Relaxed structures from a DFT study of an ordered monolayer of the thiol C6H5F9S (R-SH → RS* + ½ H2, R = 1H,1H,2H,2H-perfluorohexyl) on bare Ta(110)

They can include metastable forms, forms that only their symmetry keeps from distorting, and reference structures, such as a clean host or a free molecule. Many lattices were held, and may come from another functional. Learned potentials proposed many of the starting structures, and made any amorphous part.

A slab (12 C, 18 F, 8 H, 2 S and 28 Ta atoms), relaxed in rev-vdW-DF2 with the first 14 atoms held:
68
Lattice="-9.5081 2.6893 0 -0.9508 -5.3786 0 0 0 36" pbc="T T F"
Ta -2.852 -4.034 1
Ta -9.508 -1.345 1
Ta -6.656 -1.345 1
Ta -3.803 -1.345 1
Ta -0.951 -1.345 1
Ta -7.606 1.345 1
Ta -4.754 1.345 1
Ta -7.606 -2.689 3.329
Ta -4.754 -2.689 3.329
Ta -1.902 -2.689 3.329
Ta -8.557 0 3.329
Ta -5.705 0 3.329
Ta -2.852 0 3.329
Ta 0 0 3.329
Ta -2.869 -4.066 5.636
Ta -6.665 -1.374 5.612
Ta -9.496 -1.312 5.613
Ta -3.783 -1.311 5.636
Ta -5.709 -4.032 5.663
Ta -0.944 -1.346 5.663
Ta -7.607 1.343 5.694
Ta -1.974 -2.801 7.912
Ta -10.317 -2.569 7.913
Ta -4.676 -2.578 7.894
Ta -5.843 -0.111 7.925
Ta -7.53 -2.672 7.959
Ta -8.625 -0.02 7.985
Ta -2.838 -0.002 8.091
S -0.967 -1.304 9.527
S -4.707 1.322 9.53
H -6.668 -2.634 11.116
C -5.966 -3.47 11.27
C -0.75 -1.298 11.369
H -9.817 -0.745 11.362
H -9.254 1.816 11.515
H -5.013 -3.055 11.623
H -6.287 0.184 11.696
H -1.506 -0.61 11.772
H -1.92 -3.019 12.016
C -0.867 -2.697 11.97
F -3.998 -0.89 12.19
C -5.615 0.885 12.222
C -4.578 0.089 12.991
H -6.225 1.426 12.962
F -8.417 0.238 13.285
C -9.783 0.011 13.368
F -3.544 0.902 13.404
F -9.238 -2.277 13.565
F -6.057 -1.566 13.803
F -1.79 -4.331 14.128
F -0.813 -1.64 14.094
C -9.978 -1.296 14.19
C -5.183 -0.602 14.254
F -3.503 -2.242 14.591
F -5.892 0.337 14.949
C -4.186 -1.262 15.252
C -9.557 -1.235 15.695
F -3.303 -0.325 15.701
F -8.236 -0.899 15.763
F -8.07 1.821 15.97
F -5.768 -2.827 16.181
F -0.795 -2.975 16.331
C -9.73 -2.547 16.52
C -4.835 -1.91 16.521
F -0.571 -0.206 16.6
F -3.86 -2.526 17.226
F -5.409 -0.97 17.301
F -9.263 -2.328 17.77

A slab (12 C, 18 F, 8 H, 2 S and 28 Ta atoms), relaxed in rev-vdW-DF2 with the first 14 atoms held:
68
Lattice="-9.5081 2.6893 0 -0.9508 -5.3786 0 0 0 36" pbc="T T F"
Ta -2.852 -4.034 1
Ta -9.508 -1.345 1
Ta -6.656 -1.345 1
Ta -3.803 -1.345 1
Ta -0.951 -1.345 1
Ta -7.606 1.345 1
Ta -4.754 1.345 1
Ta -7.606 -2.689 3.329
Ta -4.754 -2.689 3.329
Ta -1.902 -2.689 3.329
Ta -8.557 0 3.329
Ta -5.705 0 3.329
Ta -2.852 0 3.329
Ta 0 0 3.329
Ta -6.667 -1.37 5.606
Ta -0.947 -1.352 5.645
Ta -3.782 -1.305 5.599
Ta -2.854 -4.024 5.715
Ta -9.509 -1.356 5.665
Ta -7.613 1.338 5.668
Ta -4.751 1.344 5.657
Ta -7.579 -2.702 7.946
Ta -4.624 -2.501 7.879
Ta -5.844 -0.111 7.923
Ta -8.565 -0.036 7.896
Ta -9.485 2.638 7.922
Ta -1.817 -2.659 7.996
Ta -2.911 -0.031 8.046
S -5.734 -3.947 9.471
S -2.363 -4.357 9.815
H -9.178 2.053 10.376
C -0.407 -0.054 10.973
C -5.607 -3.704 11.301
H -4.678 -3.124 11.42
H -1.15 -0.762 11.371
H -4.025 -0.4 11.532
H -6.467 -3.08 11.583
H -9.323 -1.373 11.672
C -10.175 -1.951 12.072
C -4.607 0.363 12.08
H -5.618 -0.036 12.257
H -1.362 -3.937 12.553
F -7.722 1.646 12.589
C -9.659 -2.913 13.129
F -3.544 -4.409 13.161
C -3.914 0.618 13.406
F -0.209 -1.066 13.554
F -3.154 -1.585 13.807
F -7.882 -1.619 13.999
F -5.448 -3.698 14.061
C -9.064 -2.204 14.383
C -3.905 -0.587 14.384
F -5.19 -1.033 14.506
F -9.928 -1.213 14.759
F -7.127 1.178 15.251
C -8.814 -3.112 15.631
F -2.22 0.464 15.722
C -3.36 -0.281 15.82
F -9.065 1.837 16.112
F -2.012 -2.242 16.166
F -6.832 -2.039 16.477
F -4.306 0.437 16.491
C -3.02 -1.523 16.701
C -8.076 -2.425 16.824
F -4.104 -2.316 16.839
F -8.768 -1.343 17.25
F -7.986 -3.313 17.84
F -2.637 -1.09 17.924

A slab (12 C, 18 F, 8 H, 2 S and 28 Ta atoms), relaxed in rev-vdW-DF2 with the first 14 atoms held:
68
Lattice="-9.5081 2.6893 0 -0.9508 -5.3786 0 0 0 36" pbc="T T F"
Ta -2.852 -4.034 1
Ta -9.508 -1.345 1
Ta -6.656 -1.345 1
Ta -3.803 -1.345 1
Ta -0.951 -1.345 1
Ta -7.606 1.345 1
Ta -4.754 1.345 1
Ta -7.606 -2.689 3.329
Ta -4.754 -2.689 3.329
Ta -1.902 -2.689 3.329
Ta -8.557 0 3.329
Ta -5.705 0 3.329
Ta -2.852 0 3.329
Ta 0 0 3.329
Ta -9.493 -1.304 5.603
Ta -6.65 -1.349 5.648
Ta -2.864 -4.066 5.666
Ta -3.801 -1.365 5.652
Ta -0.951 -1.331 5.659
Ta -7.606 1.346 5.668
Ta -4.753 1.338 5.656
Ta -7.561 -2.687 7.897
Ta -4.796 -2.676 7.929
Ta -10.321 -2.566 7.872
Ta -5.743 -0.005 7.882
Ta -2.928 -0.068 7.986
Ta -8.55 -0.035 7.952
Ta -1.959 -2.751 8.058
S -0.578 -1.426 9.59
S -3.398 -3.822 9.846
H -5.408 -2.433 10.353
C -4.634 -2.953 10.963
H -4.969 0.714 11.336
H -8.749 0.457 11.399
C -9.598 1.159 11.381
H -4.055 -2.187 11.499
H -9.244 2.163 11.659
H -1.679 -2.937 11.815
C -5.268 -3.971 11.899
C -1.253 -2.011 12.236
H -2.048 -1.248 12.274
F -7.195 -2.654 12.405
H -3.536 0.818 12.406
C -6.094 -3.275 12.968
F -6.603 0.33 13.507
F -5.341 -2.286 13.57
F -9.415 -0.677 13.639
C -0.794 -2.311 13.653
F -2.641 -3.739 14.038
C -5.647 1.133 14.079
F -9.648 1.47 14.181
F -4.594 0.346 14.465
C -1.975 -2.67 14.602
F -2.822 -1.595 14.615
F -8.223 -2.787 15.001
C -7.185 -3.588 15.365
F -6.222 -2.825 15.963
F -7.658 -0.065 15.961
F -0.846 -4.152 16.087
C -1.626 -3.034 16.078
F -3.589 -4.349 16.524
C -6.743 0.794 16.459
F -0.937 -1.996 16.636
C -2.852 -3.321 17.005
F -5.715 0.086 16.974
F -3.637 -2.23 17.123
F -7.318 1.51 17.452
F -2.39 -3.658 18.229

A slab (6 C, 9 F, 4 H, 1 S and 16 Ta atoms), relaxed in rev-vdW-DF2 with the first 8 atoms held:
36
Lattice="-5.7048 0 0 -0.9508 -5.3786 0 0 0 36" pbc="T T F"
Ta -5.705 -4.034 1
Ta -2.852 -4.034 1
Ta -3.803 -1.345 1
Ta -0.951 -1.345 1
Ta -4.754 -2.689 3.329
Ta -1.902 -2.689 3.329
Ta -2.852 0 3.329
Ta 0 0 3.329
Ta -0.96 -1.371 5.604
Ta -3.797 -1.31 5.609
Ta -5.71 -4.032 5.668
Ta -2.862 -4.034 5.722
Ta -4.579 -2.547 7.918
Ta -0.193 -0.134 7.922
Ta -1.799 -2.643 7.973
Ta -2.967 -0.046 8.016
S -5.75 -3.998 9.49
C -6.085 -3.71 11.296
H -0.786 -2.687 11.31
H -1.176 -4.418 11.566
F -2.864 -0.492 11.668
H -3.99 -3.333 11.764
C -4.881 -3.794 12.225
C -4.525 -5.206 12.653
F -4.711 -0.581 12.894
H -5.115 -3.218 13.134
F -1.548 -1.874 13.571
F -2.534 -4.495 13.719
C -3.674 -5.221 13.963
C -2.295 -1.23 14.52
F -3.413 -1.968 14.784
F -4.393 -4.591 14.945
F -0.314 -0.495 15.681
C -1.447 -1.214 15.834
F -1.107 -2.493 16.128
F -2.157 -0.708 16.863

A slab (6 C, 9 F, 4 H, 1 S and 16 Ta atoms), relaxed in rev-vdW-DF2 with the first 8 atoms held:
36
Lattice="5.7048 0 0 -1.9016 5.3786 0 0 0 36" pbc="T T F"
Ta 0.951 1.345 1
Ta 3.803 1.345 1
Ta 0 4.034 1
Ta 2.852 4.034 1
Ta 0 0 3.329
Ta 2.852 0 3.329
Ta -0.951 2.689 3.329
Ta 1.902 2.689 3.329
Ta 3.802 1.343 5.586
Ta 0.95 1.343 5.677
Ta 0.001 4.035 5.678
Ta 2.854 4.034 5.674
Ta 4.645 2.531 7.94
Ta 2.965 0.16 7.962
Ta 1.85 2.725 7.959
Ta -1.855 5.338 7.981
S -0.006 4.024 9.535
H 1.773 2.547 11.161
C 0.001 3.799 11.371
H -0.779 3.046 11.555
C 1.371 3.32 11.845
H -0.293 4.757 11.823
H 2.092 4.152 11.881
F 3.105 1.262 13.027
F 0.418 1.583 13.152
C 1.239 2.701 13.224
F 3.452 3.304 13.83
C 2.589 2.24 13.85
F 0.643 3.59 14.089
F 4.441 0.242 15.152
F 1.659 0.63 15.339
C 2.521 1.687 15.312
C 3.876 1.198 15.92
F 4.739 2.229 16.05
F 2.054 2.669 16.137
F 3.633 0.679 17.144

A slab (6 C, 9 F, 4 H, 1 S and 16 Ta atoms), relaxed in rev-vdW-DF2 with the first 8 atoms held:
36
Lattice="-5.7048 0 0 -0.9508 -5.3786 0 0 0 36" pbc="T T F"
Ta -5.705 -4.034 1
Ta -2.852 -4.034 1
Ta -3.803 -1.345 1
Ta -0.951 -1.345 1
Ta -4.754 -2.689 3.329
Ta -1.902 -2.689 3.329
Ta -2.852 0 3.329
Ta 0 0 3.329
Ta -2.862 -4.068 5.61
Ta -5.698 -4.005 5.605
Ta -3.798 -1.341 5.723
Ta -0.95 -1.346 5.669
Ta -6.47 -5.246 7.924
Ta -2.082 -2.828 7.914
Ta -3.699 -5.334 8.019
Ta -4.866 -2.735 7.975
S -0.935 -1.368 9.493
H -5.406 -2.287 11.291
C -0.667 -1.759 11.291
H -1.464 -2.466 11.559
F -3.386 -4.509 11.681
H -0.945 -5.129 11.804
C -0.597 -0.568 12.237
C -1.951 -0.004 12.638
F -2.896 -1.006 12.771
H -5.79 -0.901 13.154
F -4.657 -3.121 13.618
F -1.927 -3.606 13.865
C -2.841 -4.623 14.002
C -4.174 -4.015 14.535
F -5.092 -5.015 14.697
F -1.427 -0.114 14.955
C -4.082 -3.265 15.905
F -3.169 -2.271 15.859
F -5.295 -2.724 16.172
F -3.758 -4.115 16.901

A slab (6 C, 9 F, 4 H, 1 S and 20 Ta atoms), relaxed in rev-vdW-DF2 with the first 10 atoms held:
40
Lattice="-6.6556 2.6893 0 -0.9508 -5.3786 0 0 0 36" pbc="T T F"
Ta -2.852 -4.034 1
Ta -6.656 -1.345 1
Ta -3.803 -1.345 1
Ta -0.951 -1.345 1
Ta -4.754 1.345 1
Ta -4.754 -2.689 3.329
Ta -1.902 -2.689 3.329
Ta -5.705 0 3.329
Ta -2.852 0 3.329
Ta 0 0 3.329
Ta -3.825 -1.374 5.608
Ta -0.935 -1.315 5.607
Ta -2.853 -4.031 5.655
Ta -6.661 -1.341 5.681
Ta -4.751 1.348 5.685
Ta -1.774 -2.548 7.905
Ta -2.988 -0.125 7.892
Ta -5.711 0.004 7.931
Ta -0.954 -5.35 7.966
Ta -4.758 -2.707 7.984
S -2.828 -4.058 9.483
C -2.668 -4.258 11.325
F -4.498 -1.875 11.338
H -1.335 0.095 11.444
H -3.878 0.896 11.515
H -1.891 -3.547 11.636
C -3.974 -4.088 12.093
C -4.265 -2.648 12.463
F -6.396 -0.455 12.617
F -5.603 2.218 12.825
H -2.962 0.714 13.029
F -3.178 -2.076 13.108
C -5.495 -2.512 13.412
C -5.964 -1.07 13.759
F -4.908 -0.371 14.271
F -1.554 -4.356 14.4
F -5.189 -3.141 14.591
C -7.123 -0.965 14.806
F -0.815 -2.352 14.924
F -6.738 -1.42 16.014

A slab (6 C, 9 F, 4 H, 1 S and 20 Ta atoms), relaxed in rev-vdW-DF2 with the first 10 atoms held:
40
Lattice="-6.6556 2.6893 0 -0.9508 -5.3786 0 0 0 36" pbc="T T F"
Ta -2.852 -4.034 1
Ta -6.656 -1.345 1
Ta -3.803 -1.345 1
Ta -0.951 -1.345 1
Ta -4.754 1.345 1
Ta -4.754 -2.689 3.329
Ta -1.902 -2.689 3.329
Ta -5.705 0 3.329
Ta -2.852 0 3.329
Ta 0 0 3.329
Ta -3.819 -1.375 5.609
Ta -0.929 -1.317 5.607
Ta -2.851 -4.036 5.654
Ta -6.656 -1.345 5.682
Ta -4.748 1.342 5.684
Ta -1.765 -2.559 7.895
Ta -2.978 -0.14 7.905
Ta -5.699 -0.006 7.936
Ta -7.601 -2.668 7.97
Ta -4.745 -2.716 7.975
S -2.822 -4.047 9.48
C -2.659 -4.011 11.331
H -4.214 -2.474 11.347
H -1.685 -3.533 11.501
F -4.552 0.553 11.487
H -1.649 0.317 11.647
C -3.78 -3.237 12.021
F -6.408 -2.324 12.516
C -3.937 1.236 12.52
F -0.437 -1.676 12.624
H -3.379 -2.701 12.897
C -5.034 2.012 13.301
F -3.421 0.272 13.371
C -6.298 1.2 13.727
F -5.936 -0.02 14.213
F -5.408 -2.849 14.433
F -1.715 -4.885 14.501
C -0.518 -0.799 14.825
F -1.696 -1.46 14.916
F -6.566 1.849 16.026

A slab (6 C, 9 F, 4 H, 1 S and 20 Ta atoms), relaxed in rev-vdW-DF2 with the first 10 atoms held:
40
Lattice="-6.6556 2.6893 0 -0.9508 -5.3786 0 0 0 36" pbc="T T F"
Ta -2.852 -4.034 1
Ta -6.656 -1.345 1
Ta -3.803 -1.345 1
Ta -0.951 -1.345 1
Ta -4.754 1.345 1
Ta -4.754 -2.689 3.329
Ta -1.902 -2.689 3.329
Ta -5.705 0 3.329
Ta -2.852 0 3.329
Ta 0 0 3.329
Ta -3.823 -1.375 5.61
Ta -0.933 -1.315 5.606
Ta -2.854 -4.032 5.653
Ta -6.658 -1.34 5.679
Ta -4.75 1.346 5.687
Ta -1.771 -2.554 7.897
Ta -2.983 -0.13 7.897
Ta -5.706 -0.001 7.938
Ta -0.951 -5.354 7.953
Ta -4.753 -2.707 7.989
S -2.828 -4.047 9.478
H -1.594 -4.815 11.343
C -2.528 -4.235 11.3
H -3.209 -0.306 11.375
F -5.293 -3.283 11.595
H -2.331 -3.227 11.692
C -2.699 0.419 12.038
F -5.604 -0.09 12.546
C -3.733 1.369 12.601
H -2.275 -0.144 12.882
F -4.084 -3.087 13.445
C -4.842 0.642 13.421
F -7.156 -2.761 13.507
F -1.245 -2.185 13.822
F -4.235 -0.226 14.292
C -5.779 1.559 14.27
C -0.404 -1.831 14.828
F -5.087 2.042 15.338
F -6.743 -0.244 15.536
F -1.058 -0.962 15.632
